Computed values

Ni<sub>2</sub>AgIn in P4/mmm was studied in OFR2, where its electronic density of states near the Fermi level (within about 0.2 eV) equals 0.309 states/eV per atom.